Calculations on I4/mmm TiH2(112) on F-43m TiPtSn(110) with r2SCAN+rVV10 with HSE06 band edges (remark: this method failed a lab check: a barrier's change between two metals on one substrate) yield an n-SBH of 0.87 eV and a p-SBH of 0.33 eV. Calculations on V in contact with ZnTe (110) with r²SCAN yield a γ_int of 0.97 J m⁻². With r²SCAN, we obtain for aluminum contact on germanium, Al(001) on Ge(001), with interstitial chlorine at the interface (1.55×10¹⁴/cm²) (remark: another sort of site lies lower; a lone dopant may differ; an idealized interface; this method failed its lab check) an energy change on moving from the main interface site to an interstitial site in the bulk of germanium of 2.17 eV, an energy of an interstitial at the interface relative to the main interface site of 0.00 eV, a relative energy when substituting for Al in the first Al atomic layer (main interface site = 0) of 0.12 eV, an energy change on moving from the main interface site to an interstitial site in the bulk of aluminum of 2.99 eV and an E(Al site, interior of Al) − E(main interface site) of 1.54 eV. Calculations on bilayer GeAsSe with r2SCAN+rVV10 (remark: this method failed a lab check: normal stiffness) yield a perpendicular interlayer spring constant per unit area (k⊥) of 44.5 GPa/nm. With dielectric-dependent PBE0, we obtain for the a-Ti0.9Al0.1O1.19N0.51–GaN interface (remark: a learned potential made the glass) a calculated insulator band gap of 3.245 eV. With r2SCAN+rVV10, we obtain for a TbMg (111) [Pm-3m]/SnSe (100) [Pnma] junction (remark: this method failed a lab check: work of separation) a work of separation per unit area of 2.15 J m⁻². Calculations on IrSi in contact with ZnO (10-10) with r2SCAN with HSE06 band edges (remark: this method failed its lab check) yield an n-SBH of 0.05 eV and a p-SBH of 2.45 eV. Calculations on PdCu in contact with α-Ga2O3 (0001) with r2SCAN with HSE06 band edges (remark: this method failed its lab check) yield an n-SBH of 1.90 eV and a p-SBH of 2.73 eV. With r2SCAN+rVV10, we obtain for Rh (111) on Ni2B (101) an interface separation energy of 4.62 J m⁻², a work of adhesion Wad (at most 2γ_metal) of 4.62 J m⁻², an equilibrium contact angle of 43 degrees and an interfacial distance of 1.71 angstrom. With r2SCAN+rVV10 with HSE06 band edges, we obtain for P-3m1 SnSe2(0001) on Pm-3m CsHgF3(100) a valence band offset of SnSe2 with respect to CsHgF3 of -0.20 eV and a conduction band offset of SnSe2 with respect to CsHgF3 of -1.27 eV. With r2SCAN with HSE06 band edges, we obtain for TiNi3 in contact with AlN (10-10) (remark: this method failed its lab check) an n-SBH of 2.88 eV and a p-SBH of 2.72 eV. Calculations on P63/mmc Tc(0001) on C2/c CaGa4O7(100) with r2SCAN+rVV10 yield a smallest cross-interface atomic separation of 2.11 angstrom and an interface dipole (ID) of -0.46 eV. Calculations on the Hg0.3125Zn0.1875Mg0.5S0.4375Se0.3125Te0.25–InP heterointerface, pseudomorphic on InP(110) with HSE06 with spin–orbit coupling (remark: this method failed a lab check: barrier for electrons) yield a conduction band offset of InP with respect to Hg0.3125Zn0.1875Mg0.5S0.4375Se0.3125Te0.25 of -0.011 eV. Calculations on a Cu (100) [Fm-3m]/BaO2 (001) [I4/mmm] junction with r2SCAN+rVV10 yield a smallest cross-interface atomic separation of 1.94 angstrom and an interface dipole (ID) of 0.57 eV. With HSE06 with spin–orbit coupling, we obtain for GaAs0.125P0.625Sb0.25/Al0.25Ga0.75As on GaAs(110) a conduction band offset of Al0.25Ga0.75As with respect to GaAs0.125P0.625Sb0.25 of -0.157 eV, a valence band offset of GaAs0.125P0.625Sb0.25 with respect to Al0.25Ga0.75As of 0.233 eV, a calculated bandgap of GaAs0.125P0.625Sb0.25 of 1.548 eV and a calculated bandgap of Al0.25Ga0.75As of 1.624 eV. Calculations on Mo2GaC (0001) [P63/mmc]/Zn2SnO4 (101) [Imma] [spinel (111)] with r2SCAN+rVV10 with HSE06 band edges (remark: this method failed a lab check: a barrier's change between two metals on one substrate) yield an n-SBH of -0.42 eV and a p-SBH of 3.23 eV. Calculations on Ta (110) on LiTaO3 (10−10) with r2SCAN+rVV10 (remark: this method failed a lab check: a work of adhesion's change between two substrates) yield an interface separation energy of 2.23 J m⁻², a work of adhesion Wad (at most 2γ_metal) of 2.23 J m⁻² and an equilibrium contact angle of 103 degrees. Calculations on Re(0001) on ZrO2(101) (tetragonal zirconia structure) with r2SCAN+rVV10 with HSE06 band edges yield an n-SBH of 1.71 eV. Calculations on Co(0001) on MgF2(100) (rutile structure) with r2SCAN+rVV10 with HSE06 band edges yield an n-SBH of 2.97 eV. Calculations on an AgGaS2 (110) [I-42d]/ZnSiAs2 (110) [I-42d] junction, coincidence cell 2 with r2SCAN+rVV10 yield a work of separation per unit interface area of 0.84 J m⁻², a min. cross-interface atomic distance of 2.13 angstrom and an interfacial dipole step Δ_dip of 0.27 eV. Calculations on P63/mmc InGaO3(0001) on Pnma LaYO3(110) with r2SCAN+rVV10 yield a work of separation per unit area of 2.71 J m⁻², a smallest cross-interface atomic separation of 1.81 angstrom and an interface dipole (ID) of 1.24 eV. Calculations on Ta2N (10-10) [P-31m]/Sr3SiO5 (110) [P4/ncc] with r2SCAN+rVV10 with HSE06 band edges (remark: this method failed a lab check: a barrier's change between two metals on one substrate) yield an n-SBH of 1.87 eV and a p-SBH of 3.74 eV. With r2SCAN+rVV10, we obtain for a SrMg2N2 (0001) [P-3m1]/NaI (100) [Fm-3m] junction a work of separation per unit area of 0.30 J m⁻², a smallest cross-interface atomic separation of 2.84 angstrom and an interface dipole (ID) of 0.01 eV. Calculations on ZnGeAs2 (101) [I-42d] with a CuGaSe2 (101) [I-42d] overlayer, coincidence cell 2 with r2SCAN+rVV10 (remark: this method missed its lab check) yield a valence band offset of CuGaSe2 with respect to ZnGeAs2 of -0.41 eV and a conduction band offset of CuGaSe2 with respect to ZnGeAs2 of -0.43 eV. With r2SCAN+rVV10 with HSE06 band edges, we obtain for I-42d ZnSiAs2(101) on Ima2 Sr2In2O5(100) a valence band offset of ZnSiAs2 with respect to Sr2In2O5 of 0.46 eV and a conduction band offset of ZnSiAs2 with respect to Sr2In2O5 of -0.14 eV. Calculations on the a-La0.9Hf0.1O1.13N0.28–4H-SiC interface with r2SCAN with hybrid band edges (remark: a learned potential made the glass; this method failed a lab check: barrier for electrons) yield an electron tunneling barrier of 0.167 eV. With r2SCAN+rVV10, we obtain for Cmc21 Ge2ON2(110) on Cmce BaSiN2(010) a work of separation per unit area of 0.94 J m⁻², a smallest cross-interface atomic separation of 1.87 angstrom and an interface dipole (ID) of 2.20 eV. Calculations on the a-SiO2–InGaP2 interface with r2SCAN with hybrid band edges (remark: a learned potential made the glass; this method failed its lab check) yield an electron tunneling barrier of 3.939 eV and a hole tunneling barrier of 4.15 eV. Calculations on a MnPt (001) [P4/mmm]/ThRh3 (100) [Pm-3m] junction with r2SCAN+rVV10 yield a work of separation per unit area of 5.37 J m⁻², a smallest cross-interface atomic separation of 2.61 angstrom and a contact potential difference of -0.48 eV. Calculations on the a-P2O5–3C-SiC interface with r²SCAN (remark: a learned potential made the glass; this method failed its lab check) yield an insulator density of 1.923 g/cm^3 and a high-frequency dielectric constant of the insulator of 1.993. With r2SCAN+rVV10 with HSE06 band edges, we obtain for Al (001) on MgO (001) an n-SBH of 3.59 eV. Calculations on the a-La0.8B0.2O1.5–4H-SiC interface with dielectric-dependent PBE0 (remark: a learned potential made the glass) yield a calculated insulator band gap of 5.636 eV.